HISS gives Ga2GeSe in I-42d a calculated E_g^dir of 1.442 eV.